With PBEsol + non-self-consistent spin-orbit coupling on rescaled r2SCAN geometries, we obtain for a suspended (111)-oriented film, 0.69 nm in thickness, of gold dialuminide (AuAl$_{2}$) (space group Fm$\bar{3}$m) (6-atomic-layer slab, Al-terminated on both sides, unrelaxed spacing of 0.87 Å to the subsurface Au layer) a DOS at E$_{F}$ of 0.671 states/(eV atom). Calculations on Ar randomly substituted for Ta in elemental tantalum (Ta) (space group Im$\bar{3}$m) (3.0 defects per 100 lattice sites) with DFT (PBEsol) (remark: many defects may have changed form on relaxing) yield a DOS at E$_{F}$ of 1.2 states/(eV atom). Calculations on randomly placed Zr atoms on Ti sites in TiSi2 (space group Fddd) (6.2 per 100 lattice sites, or 19% of the Ti sites) with r2SCAN on PBEsol geometries yield a DOS at E$_{F}$ of 0.35 states/(eV atom). Calculations on a free-standing 1.35 nm diameter [110] nanowire of CoSi (space group P213) (84 atoms per repeat, as Co42Si42) with r2SCAN meta-GGA (remark: magnetic here, unlike the bulk, perhaps spuriously) yield a DOS at E$_{F}$ of 0.196 states/(eV atom). Calculations on chemical (antisite) disorder in vanadium disilicide (VSi$_{2}$) (space group P6$_{2}$22) (Bragg–Williams order parameter 0.50, with 1 for perfect order and 0 for complete disorder, initialized ferromagnetically) with DFT (PBEsol) (remark: the lattice partly rebuilt itself on relaxing; a cell changed shape, which a film might not allow) yield a DOS at E$_{F}$ of 0.54 states/(eV atom) and a ΔE per atom with respect to the ideal crystal of 0.354 eV atom⁻¹. With PBEsol + non-self-consistent spin-orbit coupling on rescaled r2SCAN geometries, we obtain for a free-standing [110] NW (diameter 0.84 nm) of ditantalum silicide (Ta$_{2}$Si) (space group I4/mcm) (wire stoichiometry Ta$_{20}$Si$_{10}$, 30 atoms in the 1D unit cell) (remark: partly reconstructed from the ideal cut; run without spin, though it may be magnetic) a DOS at E$_{F}$ of 0.752 states/(eV atom). Calculations on a suspended (001)-oriented film, 1.89 nm in thickness, of diplatinum silicide (Pt$_{2}$Si) (space group I4/mmm) (13 atomic layers, symmetric Si termination) with RPBE on rescaled r2SCAN geometries yield a DOS at E$_{F}$ of 0.387 states/(eV atom). With DFT (PBEsol), we obtain for Sn randomly substituted for Al in aluminium (Al) (space group Fm$\bar{3}$m) (25.0 defects per 100 lattice sites) (remark: the lattice partly rebuilt itself on relaxing; a cell changed shape, which a film might not allow) a DOS at E$_{F}$ of 0.44 states/(eV atom).